DFT results

Within TASK on r²SCAN+rVV10 geometries, 2H-WS2 (P63/mmc) with Cl on 2.08% of the S sites (7.7×10²⁰ cm⁻³) (bulk layered crystal, periodic array of neutral dopants, at the undoped r2SCAN+rVV10 lattice, site symmetry 3m, no spin-orbit coupling) (remark: not checked against measurements; another form is close in energy, and other methods may prefer it; its carriers are neither clearly free nor bound; the conduction band edge is ill-defined) is found to have a shift on doping of the fourth-lowest level into which the conduction band edge splits (majority spin) of -0.009 eV, a spectral weight of the fourth-lowest level into which the conduction band edge splits (majority spin) of 21 %, a shift on doping of the fifth-lowest level into which the conduction band edge splits (majority spin) of 0.032 eV and a spectral weight of the fifth-lowest level into which the conduction band edge splits (majority spin) of 13 %.